Lu2MgS4 thiospinel; PBE; heat of formation: -1.88 eV atom⁻¹
Rb2PdI2Br4 in I4/mmm; r2SCAN+rVV10; heat of formation: -1.06 eV atom⁻¹
orthorhombic Be2La2O4Te in C222, #21; PBE; heat of formation: -2.63 eV atom⁻¹
monoclinic Bi6Ca3Cl8Te2 in C2/m, #12; r2SCAN+rVV10; heat of formation: -1.51 eV atom⁻¹
orthorhombic LiScSe2 in Imma, #74; r2SCAN+D4; heat of formation: -1.78 eV atom⁻¹
2H-copper(I) ferrite in P6_3/mmc, #194; r2SCAN; heat of formation: -1.22 eV atom⁻¹ [observed: CuFeO2 (hexagonal): formation enthalpy = -513 kJ/mol, or -1.329 eV/atom (298 K)]
monoclinic AgCl6CoPd in Cm, #8; r2SCAN+U; heat of formation: -0.72 eV atom⁻¹
CoMnFe4O8 in F-43m; r2SCAN+U; heat of formation: -1.71 eV atom⁻¹
monoclinic La2MnMoO6 in P2_1/c, #14; r2SCAN+U; heat of formation: -2.98 eV atom⁻¹
K2CaSnO4 in I-4; r2SCAN; heat of formation: -2.07 eV atom⁻¹
Ba3LaAs3 in R3c; HSEsol; heat of formation: -1.44 eV atom⁻¹
rhombohedral HoLuS3 in R3c, #161; r2SCAN+rVV10; heat of formation: -2.37 eV atom⁻¹
CaSiN2 in I-42d; r2SCAN; heat of formation: -1.43 eV atom⁻¹
CaMg2As2 in P-3m1; r2SCAN+rVV10; heat of formation: -1.14 eV atom⁻¹
Mg2NiZn in C2/m; r2SCAN; heat of formation: -0.11 eV atom⁻¹
tetragonal iron monoxide in P4_2/m, #84; r2SCAN+U; heat of formation: -1.29 eV atom⁻¹ [observed: FeO (Fm-3m): formation enthalpy = -271.9 kJ/mol (298 K)]